Computed values

| Compound | Symmetry | System | Functional | Result |
|---|---|---|---|---|
| C54 TiSi2 | Fddd | +1.5% biaxial strain in the (010) plane | optB86b-vdW | density of states within about 0.2 eV of the Fermi level 0.387 states/eV per atom |
| wurtzite cadmium monoxide | - | - | r²SCAN | shear modulus (Hill average) 14.96 GPa; Young's modulus (Hill average) 42.75 GPa; elastic constant C11 141.7 GPa; elastic constant C12 111.1 GPa; elastic constant C13 94.56 GPa |